Calculated properties

rhombohedral Ni2FeAsO6 (space group #146), T = 300 K
functional: r²SCAN+U
lattice thermal conductivity along the a axis within a single 100 nm grain: 8.5 W/(m·K)
κL ∥ b (within one 100 nm grain): 8.5 W/(m·K)
lattice thermal conductivity κL of an individual 100 nm crystallite along the c axis: 7.8 W/(m·K)